Calculations on an H atom (of a hydroxyl; nearest O at 0.992 and 1.79 Å; its O has Ga at 1.85 Å (which has 4 O), Ga at 2.14 Å (5 O)) at interstitial H (charge +1; as a hydroxyl; nearest metals Ga at 2.3 Å, Ga at 2.6 Å, In at 2.8 Å, In at 3.1 Å and In at 3.1 Å) in amorphous InGaZnO4 (cooled at 3 K/ps) with HSE06 on r2SCAN geometries (remark: such values missed their lab check, which had only other elements; a learned potential made the glass) yield a nuclear quadrupole coupling constant C_Q of ²H of 0.214 MHz and a quadrupolar asymmetry parameter ηQ of 0.09.